Simulation summary

CrNi5 [Cmmm] was studied in DFT (PBEsol), where its lattice constant a equals 3.469 Å, its lattice constant b equals 10.39 Å, its lattice constant c equals 3.483 Å, its density equals 9.134 g/cm³ and its mean distance to the nearest neighbour equals 2.434 Å.
Within MACE-MPA-0+D3(BJ) (machine-learned potential), Sr2TeSeV4O16 [C2/m] (+0.5% uniaxial strain along [100]) is found to have a volume of 15.4 Å³/atom.